Calculated properties

compound, space group, system, functional, remark, E_form [eV]
Sr2PdNi3Sn4, P-4m2, "neutral Sr vacancy, 30-atom cell, from the pure elements", HSE06, doubtful: it includes the strain energy of another functional's geometry, 3.42
Pt6CuIn, #123, "neutral point defect v_Pt (next to 4 Cu and 8 Pt), 32-atom supercell, referenced to the pure elements", LDA, doubtful: it includes the strain energy of another functional's geometry, 2.35
Mn6IrCo, P-6m2, "neutral Co-on-Mn antisite (site 2 of 2), 24-atom cell, from the pure elements", r²SCAN, -, -0.20
Ge10Si5C, #1, "neutral point defect v_Ge (site 10 of 10), 32-atom supercell, referenced to the pure elements", HSE06, doubtful: it includes the strain energy of another functional's geometry, 2.62